Computed values

- face-centered cubic Ir: DFT (r2SCAN) net magnetization 0.0 μ_B/atom
- Ga₂Te₅ [C2/m], (001) surface: r2SCAN+rVV10 surface energy per unit area 0.1 J/m²
- TaW4 [R-3m]: DFT (r2SCAN) shear modulus 135 GPa, modulus of elasticity 352 GPa; vs lab value: Ta0.2W0.8 (alloy, Im-3m): Young's modulus 321 GPa (polycrystal, powder metallurgy, read from smoothed curve)
- SrAg₂SiSe₄ [I222]: the study of doping limits (r2SCAN, against HSE06's band edges) n-type doping limit (E_CBM − EF) 1.08 eV, EF − EV at the p-type doping limit -1.21 eV, higher of the two doping limits, each measured into the gap from its band edge 1.08 eV
- Ba₄Fe₄O₁₁ [Cmmm]: hybrid DFT (HSE06) calculated bandgap energy 2.0 eV
- BaSc₂F₈ [C2]: r2SCAN+rVV10 net magnetization 0.0 μ_B/atom
- Bi(TeO₃)I [P2₁/c]: HSE06+D3 calculated bandgap energy 3.4 eV
- BiPdS [P213], (100) surface: RPBE ΔE_O (RPBE) 1.83 eV, RPBE adsorption energy of OOH 3.96 eV, RPBE adsorption energy of O relative to that of OOH -2.13 eV